Calculated properties

r²SCAN run on amorphous In-Zn oxide (In:Zn = 1:2), O atom (bonded to 4 Zn; 3.05 Å from the defect) at an O vacancy with two H 4.1 and 4.2 Å away (charge 0; as two H on metals; the missing O was bonded to 4 In; the metals nearest to the vacant site are In at 2.3 Å, In at 2.6 Å, In at 2.6 Å, In at 2.8 Å and Zn at 3.0 Å) (remark: not checked against measurements; a learned potential made the glass; with the core hole its sign may differ) finished: initial-state oxygen 1s core-electron binding energy minus its mean value in the film without defects = -0.15 eV, O 1s BE shift (initial state only, same atom, defective minus pristine) = -0.33 eV
r²SCAN run on tantalum disilicide (TaSi2) [#180], substrate-free layer, 1.31 nm thick, parallel to the (0001) plane, 6 atomic layers thick, [11-20] transport direction, T = 300 K (remark: not checked against measurements) finished: Sharvin conductance per unit width = 8.99 G₀/nm, Sharvin conductance per unit area = 0.531 ×10¹⁵ S/m², area-normalized ballistic conductance relative to bulk = 1.42, conductivity relative to bulk at the same constant relaxation time = 1.11
HSE06 (relaxed in HSE06) run on an O vacancy holding one H in amorphous In-Sb oxide (In:Sb = 5:1), mean over sites (remark: a learned potential made the glass; not checked against measurements; in r2SCAN it would probably ionise first at some sites) finished: lowest single-hop barrier from metal-bound H to hydroxyl, charge state +1 = 0.90 eV, minimum single-hop migration barrier of H among metal sites, q = +1 = 1.71 eV
HSE06 run on Al2SbAs [P-4m2, #115], bismuth replacing aluminum, ordered alloy (remark: spin-orbit coupling matters here, and is left out) finished: transition level ε(1+/0) measured from the VBM = 0.58 eV, transition level ε(1+/0) measured down from the CBM = 0.76 eV
HSE06 on r2SCAN geometries run on non-crystalline Ga-Zn oxide of metal composition Ga:Zn = 1:1, O atom (bonded to 2 Ga and 1 Zn; 2.71 Å from the defect) at interstitial H (charge -1; as H on metal; nearest metals Zn at 1.6 Å, Ga at 1.8 Å, Zn at 2.4 Å, Ga at 3.0 Å and Zn at 3.1 Å) (remark: such values missed their lab check; a learned potential made the glass; usually not the lowest form at this charge) finished: ¹⁷O C_Q = 5.47 MHz
RPBE//rev-vdW-DF2 run on Rh(C2H4)2(acac) adsorbed on Rh(111) precovered with 10.2 O per nm², 1.57 nm² cell, acac: acetylacetonate (remark: the same calculation in rev-vdW-DF2 missed its lab check on clean surfaces; includes a transfer of charge that depends on the cell, and is probably overstated; it may split as it lands; it binds differently on the clean surface) finished: change in E_ads with respect to the pristine surface (positive = less strongly bound) = -0.04 eV
r2SCAN on r2SCAN+rVV10 geometries run on bare amorphous Al2O3 substrate, Al atom (bonded to 3 Cl, and to 2 O of the surface) of intact adsorbed AlCl3, adsorbed at a surface density of 0.90 × 10¹⁴ per cm² (remark: one small patch, and a learned potential made the glass; partly dissociated, with a bond stretched by over 18%; a bond of the surface opens) finished: ground-state Bader charge of Al = 2.43 e, Bader charge of Al with the core hole (hole charge included) = 2.65 e, increase in the adsorbate's Bader electron population with the core hole (an overestimate of the charge transfer) = 0.27
PBEsol run on OH-terminated α-cristobalite SiO2(101) with 4.9 single Si-OH groups per nm², band of the bend of OH bonded to Si (mixed with the Si-O stretch of OH bonded to Si; one mode per cell) at the reacting site after the step O-H* + Ir(MeCp)(chd) → O-Ir(chd)* + MeCpH (chd = 1,3-cyclohexadiene), 1.6 nm² surface cell (remark: such values missed their lab check in r2SCAN+rVV10; the product may have lower forms) finished: ω_harm = 876 cm⁻¹
r2SCAN+rVV10 run on single adatom of Cu on the Mo(110) substrate capped with one pseudomorphic Ru layer (remark: not checked against measurements; a lower route may have been missed; the added element's arrangement is assumed) finished: lowest hopping diffusion barrier = 0.614 eV
HSE06 run on baddeleyite-type hafnium oxide, Lu–Sn defect pair (Lu_Hf–Sn_Hf), spin-1/2 center with charge 0 and roughly C1 symmetry finished: spin population summed over all Hf atoms = -0.02 electrons, spin population summed over all Lu atoms = 0.01 electrons, spin population summed over all O atoms = 1.02 electrons, spin population summed over all Sn atoms = -0.01 electrons
TASK run on near-interface C_Si defect in SiO2/4H-SiC(1-100), 0.3 Å into 4H-SiC from interface 2, site bonded to 3 C + 1 O (remark: one site in one model; a metastable level in HSE06; includes a wider rearrangement of the stack; the same calculation in HSE06 missed its lab check) finished: +2/+1 trap level above the valence band edge of 4H-SiC = 0.63 eV
r²SCAN run on Ru_Ni at the CSL interface between NiAl(110) and wurtzite AlN(000-1) with N termination of the AlN, A = 0.93 nm² per solute, coincidence lattice of 8:11 surface meshes, azimuthal rotation 12.4°, AlN strained by 3.7% and -2.7% (remark: not checked against measurements; an idealized interface, with no sites tried inside the AlN) finished: segregation energy at the most stable site, relative to a substitutional site in bulk NiAl (negative = favorable segregation) = -0.27 eV
rev-vdW-DF2 run on reaction Ru(EtCp)(dmpd)* → Ru(EtCp)* + dmpd* on Ru(10-15) precovered with 1.2 dmpd per nm², 1.69 nm² cell, dmpd: 2,4-dimethylpentadienyl (remark: this method missed its lab check on clean surfaces' barriers; the clean surface was searched harder than the layer) finished: change in apparent activation energy relative to the clean surface, both measured from the gas phase = 1.92 eV
transition-state theory with Eckart tunneling on PW6B95-D3(BJ)//ωB97X-D3(BJ) run on gas-phase oxidative addition Rh(C2H4)2(acac) + HF → RhH(C2H4)2(acac)F, acac: acetylacetonate (remark: the same calculation in ωB97M-V missed its lab check on rates; may be far slower at low pressure) finished: log10(k_∞/cm³ molecule⁻¹ s⁻¹) at 100 °C = -35.2, log10(k_∞/cm³ molecule⁻¹ s⁻¹) at 200 °C = -30.5, log10(k_∞/cm³ molecule⁻¹ s⁻¹) at 300 °C = -27.4, log10(k_∞/cm³ molecule⁻¹ s⁻¹) at 400 °C = -25.1
HSE06 run on w-aluminum nitride, Ti–Y defect pair (Ti_Al–Y_Al), charge 0, spin 1/2, about Cs symmetry, nucleus: N with 2 Al at 1.84 Å, 1 Ti at 2.01 Å and 1 Y at 2.16 Å, 2.01 Å from the atom with the most spin finished: isotropic hyperfine parameter A_iso of ¹⁴N = -2.88 MHz, dipolar hyperfine coupling T of ¹⁴N (A∥ = A_iso + 2T) = 1.76 MHz, ¹⁴N nuclear quadrupole coupling constant = -1.34 MHz, EFG asymmetry parameter η = 0.29, net unpaired spin inside the atomic Voronoi polyhedron = 0.037 electrons, atomic s spin population ρ_s (PAW sphere) = -0.001 electrons
harmonic transition-state theory on RPBE//rev-vdW-DF2 run on RhCl(CO)2(ads) → Rh(CO)2(ads) + Cl(ads) on Si-terminated RhSi(011), MnP structure with axes b < a < c, at an Rh precoverage of 20.2 nm⁻², supercell area of 1.58 nm² (remark: the surface itself rearranges; may be too fast, as any rise to the separated fragments isn't counted) finished: log10 of the reaction probability per incident gas molecule at 300 °C = 0.0
HISS run on C [Fd-3m], N on C's site, net spin 1 μB at charge 0 and 0 μB at charge -1 (remark: such values missed their lab check) finished: emission bandwidth at 0 K for hole capture by a center of charge -1 = 0.40 eV
transition-state theory on r2SCAN+rVV10 run on single adatom of Ti at a step of type A (square microfacet) on Os(0001) (remark: this method missed its lab check on barriers; the program warned about an electronic state) finished: single-path rate of adatom descent at the step via the hopping mechanism at 25 °C = 3.7 s⁻¹, single-path rate of adatom descent at the step via the hopping mechanism at 100 °C = 970 s⁻¹, single-path rate of adatom descent at the step via the hopping mechanism at 250 °C = 560000 s⁻¹, single-path rate of adatom descent at the step via the hopping mechanism at 400 °C = 1.9e+07 s⁻¹
binary-encounter-Bethe (BEB) theory on G0W0 levels//ωB97X-D3(BJ) run on gaseous Hmmp, name: 1-methoxy-2-methyl-2-propanol (remark: this method missed its lab check) finished: maximum total electron-impact ionization cross section = 17.8 Å²
r²SCAN run on Ru2Al3 [#139], C at a vacancy of Al near Al on Ru's site (remark: not checked against measurements) finished: formation energy relative to that of interstitial C next to a vacancy of Ru = -0.44 eV
LAK on r2SCAN geometries run on non-crystalline Ga-Zn oxide of metal composition Ga:Zn = 1:2, O atom (bonded to 4 Zn; 3.17 Å from the defect) at an O vacancy (charge +2; the missing O was bonded to 1 Ga and 3 Zn; nearest metals Zn at 2.1 Å, Zn at 2.3 Å, Zn at 2.5 Å, Ga at 3.1 Å and Zn at 3.3 Å) (remark: such values missed their lab check; a learned potential made the glass; includes a lasting rearrangement of the glass) finished: ¹⁷O C_Q = 1.11 MHz
transition-state theory on PBE0-D3(BJ) on r2SCAN+rVV10 geometries run on amorphous InGaZnO4, one Kr atom (remark: not checked against measurements; a learned potential made the glass; uncertain by an order of magnitude or more; a real film may be far more permeable; in some cells a lower path may be missing, or the gas only turns or shifts at the saddle, or one of the path's saddles is unconfirmed, so the barrier may be too low) finished: log10 P (P in mol m⁻¹ s⁻¹ Pa⁻¹, dilute gas, 25 °C, median of 5 cells) = -94.2, log10 P (P in mol m⁻¹ s⁻¹ Pa⁻¹, dilute gas, 200 °C, median of 5 cells) = -64.7, log10 P (P in mol m⁻¹ s⁻¹ Pa⁻¹, dilute gas, 400 °C, median of 5 cells) = -49.8
r²SCAN run on gallium arsenide (GaAs) [#216], sheared along [1-10] on (111), cell otherwise free to relax finished: change in volume when sheared to 1.4% strain = 0.0 %, change in volume when sheared to 3.5% strain = 0.0 %, change in volume when sheared to 7% strain = -0.1 %, change in volume when sheared to 10.5% strain = -0.1 %, change in volume when sheared to 14% strain = -0.3 %, change in volume when sheared to 17.5% strain = -0.4 %
PW6B95-D3(BJ)//ωB97X-D3(BJ) run on ligand-exchange intermediate for RhCl3(g) + BBr3(g) → RhBrCl2(g) + BBr2Cl(g), total spin 0, having both the existing and the new bonds (remark: not checked against measurements; a ground state's spin is unsure) finished: H(298 K) − ΣH(free reactants, 298 K) = -114.7 kJ mol⁻¹